AuSnBi [R3] by DFT-r2SCAN -> E_form 0.04 eV atom⁻¹
LaOH [R-3m], (11-20) surface plane, film thickness 8.0 Å by r²SCAN+D4+SOC -> ionization potential (IP) 4.26 eV
Ti2Ni [I4/mmm], (110) surface plane, film thickness 12.6 Å by DFT-HSE06 -> D(E) averaged from about 0.2 eV below to about 0.2 eV above E_F 0.542 states/eV per atom
Be2Hf [P6/mmm], (11-20) surface, 15.1 Å film by r²SCAN+SOC (remark: doubtful: it includes the strain energy of another functional's geometry) -> surface energy γ 2.73 J m-2
Mg3ZnSe4 [P-43m], tellurium on the selenium site, 12.5% Te-doped by DFT-HSE06 -> theoretical width of the largest electronic gap close to E_F 2.759 eV, theoretical energy gap between occupied and unoccupied states 2.759 eV
orthorhombic YCrO3, (001) surface plane, film thickness 7.8 Å by DFT-r2SCAN (remark: not the ground state) -> mean distance to the closest neighbouring atom 2.003 angstrom, height difference between the highest and lowest nuclei in the film 6.915 angstrom, minimum nearest-neighbour distance 1.897 angstrom
InGaTe2, Pb substituting for In in a sheet, 1 in 9 by DFT-PBEsol (remark: doubtful: the moment doesn't fit the electron count, so bands are partly filled on this k-mesh) -> net spin magnetic moment per cell 0.500 Bohr magnetons, highest spin moment of any atom 0.071 Bohr magnetons
Ru3Rh [P-6m2] by DFT-HSE06 -> D(E) averaged from about 0.4 eV below to about 0.4 eV above E_F 0.691 states/eV per atom
BeZn3Se4 [I-42m], (100) surface, 5.5 Å film by WC -> ionization potential (IP) 5.63 eV
Co2Pt5Ni5 [C2/m] by DFT-r2SCAN -> D(E) averaged from about 0.4 eV below to about 0.4 eV above E_F 0.956 states/eV per atom, spin polarisation in the vicinity of the Fermi level -62.88 %, highest spin moment of any atom 2.155 Bohr magnetons
Pb2SeTe [Pm], Br substituting for Te (site 2 of 3), 1 in 6 by PET-OMat-S (machine-learned potential) -> energy of substitution -0.63 eV
Al6AsSb5 [C2] by PET-MAD-S 1.6 (machine-learned potential) -> average volume per atom 28.4 Å3/atom
TiAgIn [P6_3/mmc], (11-20) surface plane, film thickness 9.3 Å by r²SCAN+D3(BJ) -> D(E) averaged from about 0.2 eV below to about 0.2 eV above E_F 0.929 states/eV per atom
RaMg2S3 [Immm], (010) surface plane, film thickness 13.0 Å by PET-MAD-S 1.6 (machine-learned potential) -> surface energy γ 0.56 J m-2
Li3Ba2TaN4 [C2/c], (001) surface plane, film thickness 9.6 Å by DFT-HSE06 -> theoretical VBM–CBM gap 1.91 eV
MoCoSi [F-43m], (110) surface plane, film thickness 3.9 Å by DFT (LDA) (remark: doubtful: it includes the strain energy of another functional's geometry) -> surface energy γ 2.63 J m-2
Ga3NPSb [Imm2], (100) surface plane, film thickness 3.7 Å by DFT-r2SCAN -> E_vac − E_F 4.35 eV
La2YAlO6 [R-3], calcium on the yttrium site, substitution level 1/4 by DFT-r2SCAN -> energy of substitution 4.03 eV
RhPtPdSn [Pmmm], neutral platinum vacancy, 32-atom supercell by DFT-r2SCAN -> D(E) averaged from about 0.4 eV below to about 0.4 eV above E_F 0.748 states/eV per atom
Mg2InBi [P4/mmm], silicon on the bismuth site, substitution level 1/8 by rev-vdW-DF2 -> D(E) averaged from about 0.4 eV below to about 0.4 eV above E_F 0.389 states/eV per atom
Ag2Zn2Sn [P4/mbm] by DFT-PBEsol -> unit cell dimension a 7.798 angstrom, cell length c 2.907 angstrom, mass density 8.739 g cm⁻³, mean distance to the closest neighbouring atom 2.698 angstrom, minimum nearest-neighbour distance 2.603 angstrom
KLi2SbSe4 [I-42m] by DFT-r2SCAN -> average volume per atom 27.5 Å3/atom
PbBi3Fe3TiO12 [P1], neutral oxygen vacancy (site 6 of 12), 40-atom supercell by DFT-PBEsol (remark: not the ground state; doubtful) -> theoretical width of the largest electronic gap close to E_F 0.244 eV
Y5P4Sb [R-3m] by r²SCAN+SOC -> D(E) averaged from about 0.2 eV below to about 0.2 eV above E_F 0.136 states/eV per atom